First-principles data

Task: estimate the rVV10 result for a Ti-for-Hf substitution in hafnium trisulfide (space group P2_1/m) (1/8 substitution).
Answer: computed largest gap near EF 0.980 eV and computed ε(lowest unoccupied) − ε(highest occupied) 0.980 eV
Experimentally, undoped HfS3 (ZrSe3 type, P21/m) has an optical gap of 1.95 eV (diffuse reflectance spectroscopy).

Q: What does DFT-PBEsol give for a Ga-for-Cd substitution (site 4 of 5) in Cd7HgS7Se (space group Cm) (1/14 substitution)?
A: The computed largest gap near EF is 0.552 eV and the computed ε(lowest unoccupied) − ε(highest occupied) is 0.000 eV.